First-principles data

r2SCAN gives La₂NiPtC [P4/mmm] an interband contribution to ε_2 at 0.5 eV of 36, an interband contribution to ε_2 at 0.75 eV of 22, an interband contribution to ε_2 at 1 eV of 19, an interband contribution to ε_2 at 1.25 eV of 16, an interband contribution to ε_2 at 1.5 eV of 19 and an interband contribution to ε_2 at 2 eV of 14.
r2SCAN+rVV10 gives cubic CsHgCl₃ [Pm3̄m] an interband contribution to ε_2 at 3 eV of 1.2 and an interband contribution to ε_2 at 5 eV of 1.9.
r2SCAN predicts that Mg₂NiGa₂ [C2/m] has an interband contribution to ε_2 at 0.5 eV of 67, an interband contribution to ε_2 at 0.75 eV of 39, an interband contribution to ε_2 at 1 eV of 34, an interband contribution to ε_2 at 1.25 eV of 25, an interband contribution to ε_2 at 1.5 eV of 20 and an interband contribution to ε_2 at 2 eV of 15.
r2SCAN gives Sc4GaC2Bi [P-6m2] an interband contribution to ε_2 at 3 eV of 7.9 and an interband contribution to ε_2 at 5 eV of 8.0.